Crystal	Space group	System	Theory	Remark	Result
NaCdO2	R-3m	Mn substituting for Cd, 25% Mn	GGA-PBEsol	doubtful	average DOS within approximately ±0.4 eV of the Fermi level 0.443 states/eV per atom; spin polarisation near the Fermi level 58.16 %
monoclinic AuMgPt<sub>4</sub>	#6	-	GGA-PBE	doubtful	average DOS within approximately ±0.4 eV of the Fermi level 0.710 states/eV per atom
ZrTiPt2Si4	Pm	neutral Zr vacancy, 32-atom cell	r²SCAN	doubtful: the average over energy may be far from the value at the Fermi level itself, and can even change the other way	average DOS within approximately ±0.4 eV of the Fermi level 0.391 states/eV per atom
monoclinic Hf<sub>4</sub>CN<sub>3</sub>	#12	zirconium incorporated on the hafnium sublattice (next to 1 C and 5 N), 25% Zr doping	SCAN	-	average DOS within approximately ±0.4 eV of the Fermi level 0.262 states/eV per atom
tetragonal TiMoRh<sub>3</sub>Co<sub>3</sub>	#99	-	GGA-PBEsol	-	average DOS within approximately ±0.4 eV of the Fermi level 0.880 states/eV per atom
hexagonal ZrMoS<sub>4</sub>	#187	neutral sulfur antisite on the molybdenum site, supercell of 24 atoms	GFN1-xTB (tight binding)	doubtful: it relaxed to a cell whose proportions differ from the given one's by over 8%	average DOS within approximately ±0.4 eV of the Fermi level 0.312 states/eV per atom
Bi3Se4	-	P substituting for Se (6-fold site) in a sheet, 1 in 16	GGA-PBE	doubtful	average DOS within approximately ±0.4 eV of the Fermi level 0.285 states/eV per atom
Nb4C3N	Fmm2	neutral C vacancy (site 1 of 2), 24-atom cell	GGA-PBE	-	average DOS within approximately ±0.4 eV of the Fermi level 0.586 states/eV per atom